Calculated properties

We ran r2SCAN meta-GGA on C32H28F6N8O4Zn [P-1] and found that its r2SCAN gap without SOC is 4.41 eV.
Measurements on NbN (δ, cubic, Fm-3m) find a band gap of 0 eV (a metal, no gap). We ran r2SCAN meta-GGA on niobium(III) nitride (NbN) [I4₁md] and found that its r2SCAN gap without SOC is 0.51 eV.
When CsSn2Cl5 [I4/mcm] is calculated with r2SCAN meta-GGA, the r2SCAN gap without SOC is 3.28 eV.
When Ba₄CuO₁₂W₂Y [P4/mmm] is calculated with r2SCAN meta-GGA, the r2SCAN gap without SOC is 0.14 eV.